Ga2S2Te (I41md), Co substituting for Ga, 1 in 16 / DD-RSH-CAM / calculated largest energy gap near the Fermi level 2.441 eV / cell spin magnetic moment 2 Bohr magnetons / highest spin magnetic moment among all atomic sites 2.744 Bohr magnetons
tetragonal AgRuSc2C (P4/mmm, tetragonal), substitutional Fe on the Ru site, 1 in 6 / GAM (remark: doubtful: it includes the strain energy of another functional's geometry) / substitutional energy 0.77 eV
tetragonal AuZrHf2N (P4/mmm, tetragonal) / MS-PBEl / average DOS within approximately ±0.4 eV of the Fermi level 0.565 states/eV per atom / E_mix (ref. Hf3AuN and Zr3AuN, both Pm-3m) 0.414 meV/atom
monoclinic Pb7S2Se2Te3 (C2/m, monoclinic), neutral vacancy on the Pb sublattice (site 1 of 4), 42-atom cell, from the pure elements / DFT (r2SCAN) / E_form 2.35 eV